formula	symmetry	theory	remark	enthalpy of formation [eV/atom]
monoclinic AlGaSe2	Cm	rVV10	doubtful: it relaxed to a cell whose proportions differ from the given one's by over 8%	-0.7